Calculated properties

Calculations on Al2Pt2Co (Imm2, No. 44) with r2SCAN meta-GGA yield a near-Fermi-level density of states (DOS, window half-width ≈ 0.2 eV) of 0.564 states/eV per atom.
With DFT (PBEsol), we obtain for Mn6PdFe2 (C2/m, No. 12) (+1.6% biaxial strain in the (001) plane, other dimensions held) (remark: not the ground state; doubtful) a near-Fermi-level density of states (DOS, window half-width ≈ 0.2 eV) of 1.219 states/eV per atom, a spin polarisation in the vicinity of the Fermi level of 4.11 %, a highest spin magnetic moment among all atomic sites of 2.249 μB, a ΔE vs. the undeformed cell of 8.542 meV atom⁻¹ and a mean in-plane stress σ_∥ (positive = tensile) of 7.366 GPa.
With r2SCAN meta-GGA, we obtain for WAs2 (C2/m) a near-Fermi-level density of states (DOS, window half-width ≈ 0.2 eV) of 0.407 states/eV per atom.
Calculations on Co5Ni (Cmmm) (+0.8% uniaxial strain along [100]) with HSEsol yield a near-Fermi-level density of states (DOS, window half-width ≈ 0.2 eV) of 0.331 states/eV per atom, a spin polarisation in the vicinity of the Fermi level of -43.32 %, a highest spin magnetic moment among all atomic sites of 2.080 μB, a ΔE vs. the undeformed cell of 0.187 meV atom⁻¹ and an axial stress under uniaxial loading (tensile positive) of 0.875 GPa.
With GFN1-xTB (tight binding), we obtain for anti-CdI2-type Ti2O (+2.25% shear strain between [0001] and [1-100]) a near-Fermi-level density of states (DOS, window half-width ≈ 0.2 eV) of 2.312 states/eV per atom, a ⟨v_F⟩ of 0.791 10⁵ m/s, a ΔE vs. the undeformed cell of 1.480 meV atom⁻¹ and a τ_shear of 1.679 GPa.
Calculations on Ta2Ge (I4/mcm, No. 140) with HSE06 hybrid DFT yield a near-Fermi-level density of states (DOS, window half-width ≈ 0.2 eV) of 0.434 states/eV per atom.
Calculations on Ca2Au5Al2 (P4/mmm) with rSCAN (remark: doubtful) yield a near-Fermi-level density of states (DOS, window half-width ≈ 0.2 eV) of 0.396 states/eV per atom.
Calculations on MoSnPtSe6 (P3m1, No. 156) with vdW-DF-C09 yield a near-Fermi-level density of states (DOS, window half-width ≈ 0.2 eV) of 0.223 states/eV per atom.
Calculations on PdSr2CaO5 (Immm, No. 71) with DFT (PBEsol) yield a near-Fermi-level density of states (DOS, window half-width ≈ 0.2 eV) of 0.272 states/eV per atom.
Calculations on GaIr3La2Si4 (P-4m2, No. 115) (at 3 GPa) with SCAN yield a near-Fermi-level density of states (DOS, window half-width ≈ 0.2 eV) of 0.596 states/eV per atom.
With DFT (PBEsol), we obtain for Co3PdGeSi3 (R3, No. 146) a near-Fermi-level density of states (DOS, window half-width ≈ 0.2 eV) of 0.443 states/eV per atom.
Calculations on As2Ga2S3Te3 (R3m, No. 160) (+0.5% biaxial strain in the (0001) plane) with TM (remark: doubtful: the average over energy may be far from the value at the Fermi level itself, and can even change the other way) yield a near-Fermi-level density of states (DOS, window half-width ≈ 0.2 eV) of 0.131 states/eV per atom.
Calculations on YIrIn (C2/m) with HSE06 hybrid DFT yield a near-Fermi-level density of states (DOS, window half-width ≈ 0.2 eV) of 0.328 states/eV per atom, a G_Hill of 36.72 GPa, an aggregate Young's modulus Y (VRH) of 96.76 GPa, a Poisson's ratio (Voigt–Reuss–Hill average) of 0.318, a polycrystalline longitudinal sound velocity of 3.718 km s⁻¹ and a polycrystalline shear wave velocity of 1.922 km s⁻¹.
With r2SCAN+SOC, we obtain for merenskyite (PdTe2) (+2.25% shear strain between [0001] and [1-100]) a near-Fermi-level density of states (DOS, window half-width ≈ 0.2 eV) of 0.473 states/eV per atom, a ⟨v_F⟩ of 5.929 10⁵ m/s, a ΔE vs. the undeformed cell of 0.397 meV atom⁻¹ and a τ_shear of 0.248 GPa.
With OFR2, we obtain for beta-W (-1% uniaxial strain along [111]) (remark: doubtful: the average over energy may be far from the value at the Fermi level itself, and can even change the other way) a near-Fermi-level density of states (DOS, window half-width ≈ 0.2 eV) of 0.352 states/eV per atom.
With r2SCAN meta-GGA, we obtain for SnPt3 (Pmmn, No. 59) a near-Fermi-level density of states (DOS, window half-width ≈ 0.2 eV) of 0.397 states/eV per atom.
Calculations on NbBaP2 (R-3m, No. 166) with rev-vdW-DF2 yield a near-Fermi-level density of states (DOS, window half-width ≈ 0.2 eV) of 0.653 states/eV per atom and a ⟨v_F⟩ of 3.488 10⁵ m/s.
Calculations on AlB2-type ZrB2 (+2% uniaxial strain along [0001], other dimensions held) with HSE06 hybrid DFT yield a near-Fermi-level density of states (DOS, window half-width ≈ 0.2 eV) of 0.081 states/eV per atom, a ΔE vs. the undeformed cell of 5.797 meV atom⁻¹ and an axial stress under uniaxial loading (tensile positive) of 8.967 GPa.
With DFT (PBEsol), we obtain for Mn3Si (Pm-3n, No. 223) a near-Fermi-level density of states (DOS, window half-width ≈ 0.2 eV) of 1.387 states/eV per atom, a spin polarisation in the vicinity of the Fermi level of 32.51 %, an elastic modulus C11 of 449.6 GPa, an elastic modulus C44 of 99.31 GPa and a highest spin magnetic moment among all atomic sites of 0.535 μB. Measurements on Mn3Si (D0_3, Fm-3m) find an ordered moment of 0.19 μB (for Mn, 4.2 K, B/D sites).
With DFT (PBEsol), we obtain for In4NSb3 (Pmm2, No. 25) a near-Fermi-level density of states (DOS, window half-width ≈ 0.2 eV) of 0.144 states/eV per atom.
Calculations on NbTaZrSb (I4/mmm, No. 139) with r2SCAN meta-GGA yield a near-Fermi-level density of states (DOS, window half-width ≈ 0.2 eV) of 0.637 states/eV per atom.
Calculations on BiIn2Cu3 (Amm2, No. 38) with DFT-LDA yield a near-Fermi-level density of states (DOS, window half-width ≈ 0.2 eV) of 0.351 states/eV per atom.
With DFT-LDA, we obtain for IrRe3 (Pm-3m, No. 221) (-2% biaxial strain in the (001) plane) a near-Fermi-level density of states (DOS, window half-width ≈ 0.2 eV) of 0.710 states/eV per atom and a ⟨v_F⟩ of 5.722 10⁵ m/s.
Calculations on Fe5NiRh4 (P3m1, No. 156) with r2SCAN meta-GGA yield a near-Fermi-level density of states (DOS, window half-width ≈ 0.2 eV) of 1.107 states/eV per atom, a spin polarisation in the vicinity of the Fermi level of -37.15 % and a highest spin magnetic moment among all atomic sites of 3.108 μB.
Calculations on TaTi3CN (Amm2, No. 38) with r2SCAN meta-GGA yield a near-Fermi-level density of states (DOS, window half-width ≈ 0.2 eV) of 0.406 states/eV per atom.
Calculations on AlIn3N2P2 (Cm, No. 8) with HSE06 hybrid DFT yield a near-Fermi-level density of states (DOS, window half-width ≈ 0.2 eV) of 0.036 states/eV per atom.
With r2SCAN meta-GGA, we obtain for IrSb2 (Fm-3m, No. 225) a near-Fermi-level density of states (DOS, window half-width ≈ 0.2 eV) of 0.450 states/eV per atom and a ⟨v_F⟩ of 7.324 10⁵ m/s.
With HISS, we obtain for Co3MoW2 (Pmm2, No. 25) (-2.4% biaxial strain in the (010) plane) (remark: doubtful: the k-mesh, or the interpolation on it, may be too coarse) a near-Fermi-level density of states (DOS, window half-width ≈ 0.2 eV) of 0.554 states/eV per atom.
With DFT (PBEsol), we obtain for IrMn2 (C2/m, No. 12) (at 3 GPa) a near-Fermi-level density of states (DOS, window half-width ≈ 0.2 eV) of 0.985 states/eV per atom.
With HSE06 hybrid DFT, we obtain for Ba4Mg3Cd (P4/mmm) a near-Fermi-level density of states (DOS, window half-width ≈ 0.2 eV) of 0.775 states/eV per atom, a G_Hill of 13.13 GPa, an aggregate Young's modulus Y (VRH) of 31.35 GPa, an elastic modulus C11 of 28.12 GPa, an elastic modulus C12 of 11.86 GPa and an elastic modulus C13 of 11.19 GPa.
With WC, we obtain for MnP-type NiSi (Pnma) (+5.4% shear strain between [001] and [100]) a near-Fermi-level density of states (DOS, window half-width ≈ 0.2 eV) of 0.278 states/eV per atom.
With r2SCAN+rVV10, we obtain for VTiHfTe6 (P3m1, No. 156) a near-Fermi-level density of states (DOS, window half-width ≈ 0.2 eV) of 0.510 states/eV per atom, a spin polarisation in the vicinity of the Fermi level of 45.25 % and a highest spin magnetic moment among all atomic sites of 1.713 μB.